DFT results

crystal  system  functional  remark  activation barrier [eV]  ΔE‡_rev (adsorbed products) [eV]
α-cristobalite SiO$_{2}$(101) surface with a single-silanol density of 4.9 nm⁻²  reaction O-AlMe(OiPr)* → O-AlMe(OH)* + MeCH=CH2 (alkene elimination; following O-H* + AlMe2(OiPr) → O-AlMe(OiPr)* + CH4; the grafted Al is bonded to one O and one OH of the surface), 1.63 nm² surface cell  RPBE//r²SCAN+rVV10  not checked against measurements  1.95  1.23